Simulation summary

Within HSEsol, Ti7Sn16TeO48 (space group Cmmm) is found to have a theoretical fundamental gap including spin–orbit effects of 1.81 eV, a crystallographic density Dx of 6.34 g/cm3 and an energy relative to competing phases of 55 meV atom⁻¹. Within HSE06 hybrid DFT, PtV5F24 (space group P-1) is found to have a theoretical fundamental gap including spin–orbit effects of 2.98 eV. normal spinel Mg2SnO4 was studied in HSE06 hybrid DFT, where its theoretical fundamental gap including spin–orbit effects equals 3.82 eV and its energy relative to competing phases equals 40 meV atom⁻¹. Na7Mg8CdOF23 (space group Pm) was studied in HSE06 hybrid DFT, where its theoretical fundamental gap including spin–orbit effects equals 4.90 eV.